Simulation summary

At the B2GP-PLYP-D3(BJ)//ωB97X-D3(BJ) level, the gas-phase dissociative electron attachment e⁻ + SiH3(NH2) → SiH2(NH2) + H⁻ (remark: not checked against measurements) shows a 0 K thermochemical threshold energy of 3.25 eV.
According to B2GP-PLYP-D3(BJ)//ωB97X-D3(BJ), the AsHCl + Cl⁻ channel of DEA to gaseous AsHCl2 (remark: not checked against measurements) has a 0 K thermochemical threshold energy of -0.41 eV.
According to CCSD(T)//ωB97X-D3(BJ), the gas-phase ion-pair formation e⁻ + Mg(OH)(OiPr) → Mg(OH)⁻ + OiPr⁺ (rearranged) + e⁻ (remark: not checked against measurements) has a 0 K thermochemical threshold energy of 8.75 eV.
According to B2GP-PLYP-D3(BJ)//ωB97X-D3(BJ), the gas-phase dissociative ionization e⁻ + GaCl(NMe2)2 → Ga(NMe2)2 + Cl⁺ + 2 e⁻ (remark: not checked against measurements) has a 0 K thermochemical threshold energy of 17.43 eV.
At the r2SCAN-D4//ωB97X-D3(BJ) level, the gas-phase ion-pair formation e⁻ + FeI2(CO)2 → FeI2(CO)⁻ + CO⁺ + e⁻ (remark: not checked against measurements; a ground state's spin is unsure) shows a 0 K thermochemical threshold energy of 11.64 eV.
At the PBE0-D3(BJ)//ωB97X-D3(BJ) level, the ionizing collision of an electron with a free RhCl(NH2) molecule producing Rh(NH2) + Cl⁺ + 2e (remark: not checked against measurements; a ground state's spin is unsure) shows a 0 K thermochemical threshold energy of 16.41 eV.
According to ωB97M-V//ωB97X-D3(BJ), the ionizing collision of an electron with a free InBr2I molecule producing InBrI + Br⁺ + 2e (remark: not checked against measurements) has a 0 K thermochemical threshold energy of 14.79 eV.
According to CCSD(T)//ωB97X-D3(BJ), the gas-phase ion-pair formation e⁻ + HfCl(OEt) → HfCl⁺ + OEt⁻ + e⁻ (remark: not checked against measurements; the spin-orbit correction may lower a closed shell slightly too much) has a 0 K thermochemical threshold energy of 10.88 eV.